Task: estimate the r²SCAN+rVV10 result for Ag₂BiInTe₄ (I-42m) (remark: without LO-TO splitting).
Answer: top optical phonon 164 cm⁻¹

Task: estimate the DFT-r2SCAN result for Sm₂ScV₃O₁₂ (I4₁/amd) (remark: without LO-TO splitting).
Answer: top optical phonon 981 cm⁻¹

Task: estimate the DFT-r2SCAN result for Tl₂CaO₄ (Cmcm) (remark: without LO-TO splitting).
Answer: top optical phonon 561 cm⁻¹

Task: estimate the r²SCAN+rVV10 result for HgGaBSe₄ (I-4) (remark: without LO-TO splitting).
Answer: top optical phonon 575 cm⁻¹

Task: estimate the DFT-r2SCAN result for LiBe₂GaS₄ (I-42m) (remark: without LO-TO splitting).
Answer: top optical phonon 564 cm⁻¹

Task: estimate the DFT-r2SCAN result for TlCdF3 (Pm-3m) (remark: without LO-TO splitting).
Answer: top optical phonon 425 cm⁻¹

Task: estimate the DFT-r2SCAN result for BiHg₂Cl₅ (Pmc2₁) (remark: without LO-TO splitting).
Answer: top optical phonon 287 cm⁻¹

Q: What does DFT-PBEsol give for Al2VO4(PO4) (P1) (remark: without LO-TO splitting)?
A: The top optical phonon is 1162 cm⁻¹.

Q: What does DFT-r2SCAN give for Li₂SiO₃ (Cmc2₁) (remark: without LO-TO splitting)?
A: The top optical phonon is 1035 cm⁻¹.

Q: What does PBEsol+U give for LiCu₅Be(BF₄)F₁₂ (P1) (remark: without LO-TO splitting)?
A: The top optical phonon is 1129 cm⁻¹.

Q: What does DFT-r2SCAN give for NaLi₂BrCl₂ (Cmc2₁) (remark: without LO-TO splitting)?
A: The top optical phonon is 382 cm⁻¹.

Task: estimate the r²SCAN+rVV10 result for KGe₅As₅P₂ (P2₁/c) (remark: without LO-TO splitting).
Answer: top optical phonon 370 cm⁻¹

Q: What does DFT-PBEsol give for CuTaN₂ (P2₁/m) (remark: without LO-TO splitting)?
A: The top optical phonon is 780 cm⁻¹.

Q: What does r²SCAN+rVV10 give for KMgBr₂Cl (Cmcm) (remark: without LO-TO splitting)?
A: The top optical phonon is 275 cm⁻¹.

Q: What does DFT-HSE06 give for K₂SnAs₂O₆ (R-3m) (remark: without LO-TO splitting)?
A: The top optical phonon is 783 cm⁻¹.

Q: What does DFT-PBEsol give for NaBO₂ (R-3c) (remark: without LO-TO splitting)?
A: The top optical phonon is 1547 cm⁻¹.

Task: estimate the DFT-r2SCAN result for Ca₂MgGaN₃ (Cm) (remark: without LO-TO splitting).
Answer: top optical phonon 691 cm⁻¹

Q: What does DFT-HSE06 give for Ba₂LaTaO₆ (C2/m) (remark: without LO-TO splitting)?
A: The top optical phonon is 793 cm⁻¹.

Q: What does DFT-r2SCAN give for ErScO₃ (R-3) (remark: without LO-TO splitting)?
A: The top optical phonon is 632 cm⁻¹.

Q: What does DFT-r2SCAN give for AgSr₂BiS₄ (Cmmm) (remark: without LO-TO splitting)?
A: The top optical phonon is 275 cm⁻¹.

Q: What does r²SCAN+rVV10 give for LiGaCl₄ (I-4) (remark: without LO-TO splitting)?
A: The top optical phonon is 369 cm⁻¹.

Task: estimate the r²SCAN+rVV10 result for Ag2Te3 (C2) (remark: without LO-TO splitting).
Answer: top optical phonon 161 cm⁻¹

Q: What does DFT-HSE06 give for PON (Pna2₁) (remark: without LO-TO splitting)?
A: The top optical phonon is 1444 cm⁻¹.

Q: What does r²SCAN+rVV10 give for ZnIr₂Te₄ (Fd-3m) (remark: without LO-TO splitting)?
A: The top optical phonon is 209 cm⁻¹.